Computed values

Formula  Space group  Case  Method  Remark  Result
AcRaI5  P21/m, No. 11  -  r2SCAN+rVV10  -  E_form -1.86 eV per atom
Nb2Ti3Ge3  I4/m, No. 87  He_i  r2SCAN  -  binding energy for single-He insertion -3.13 eV; relaxation volume of one He interstitial 7.0 Å^3; net cell magnetic moment change ΔM for one added He atom 0.00 μ_B
RbTaB2O6  R-3, No. 148  -  PET-OMat, on slabs that it relaxed and DFT didn't  -  weighted surface energy of the Wulff shape (slabs relaxed by MLIP only) 0.51 J/m2; area fraction of the dominant facet family in the Wulff shape (slabs relaxed by MLIP only) 52 %; equilibrium morphology flatness (slabs optimized with a machine-learning force field alone) 3.33; equilibrium crystal shape (ECS) elongation from MLIP-only slab relaxations 1; Wulff shape sphericity from slabs relaxed only with a machine-learned potential 0.73
Mg2EuN2  P-3m1, No. 164  -  r2SCAN  -  D_calc 5.47 g/cm³; energy relative to competing phases 53 meV per atom; E_coh 3.95 eV per atom; DOS at EF 0.29 per eV per atom
LiAlSi2N4  I-4  -  r2SCAN  -  E_form -1.36 eV per atom
threefold-coordinated oxygen vacancy adjacent to Ti and Al in HfO2 at Δμ(O) = −1.7 eV  -  -  VASP (HSE06 single points, Freysoldt)  Fermi level 2 eV below the conduction edge  energy cost of forming the defect 3.38 eV
Sr2PdAs  Pmmn  -  r2SCAN  -  D_calc 5.25 g/cm³; energy relative to competing phases 139 meV per atom; E_coh 3.59 eV per atom; DOS at EF 0.62 per eV per atom
CdZn26S27  F-43m  -  r2SCAN  -  D_calc 4.17 g/cm³; energy relative to competing phases 4 meV per atom; E_coh 3.18 eV per atom
Ba5Ta2O10  C2  compare: mixture  RPBE against the same mixture  -  E_RPBE(compound) − E_RPBE(competing-phase mixture) 45 meV per atom
La2C2Te  C2/c, No. 15  -  r2SCAN+rVV10  -  D_calc 6.02 g/cm³; E_coh 6.27 eV per atom; DOS at EF 0.18 per eV per atom
BeIr5Sc2B2  P4/mbm, No. 127  -  r2SCAN  -  E_form -0.89 eV per atom
Al3BiO6  P-3, No. 147  -  r2SCAN+D4  -  E_form -2.80 eV per atom